[vdW-DF2] zinc-blende CuCl (F-43m): elastic constant C33 = 45.8 GPa, elastic constant C44 = 11.1 GPa, elastic constant C66 = 11.1 GPa; vs expt.: C44 13.6 GPa (cubic, single crystal, 298 K)